DFT results

crystal & system & method & remark & effective coordination number (ECN) in cation layer 1 from the surface, top and bottom averaged & effective coordination number (ECN) in cation layer 2 from the surface, top and bottom averaged & effective coordination number (ECN) in cation layer 3 from the surface, top and bottom averaged \\
\hline
a free-standing (100) film of 6 cation layers cut from cubic (fluorite, Fm-3m) CeO2 & in-plane lattice relaxed, with areas as cut, bare & r²SCAN+rVV10 & not checked against measurements & 5.5 & 7.6 & 7.7 \\